Simulation summary

* pristine W(110), reaction acetone → C3H5O* + H* (by C-H scission), 1.13 nm² surface unit cell, gas-phase pressure of 10 Pa: transition-state theory on optB88-vdW//r2SCAN+rVV10 (remark: r2SCAN+rVV10 missed its lab check on sticking probabilities; the adsorbed molecule has a nearly broken bond) log10(net TOF / s⁻¹) at 150 °C, without competing reactions 4.5, log10(net TOF / s⁻¹) at 250 °C, without competing reactions 4.5, log10(net TOF / s⁻¹) at 350 °C, without competing reactions 4.4, log10(net TOF / s⁻¹) at 450 °C, without competing reactions 4.4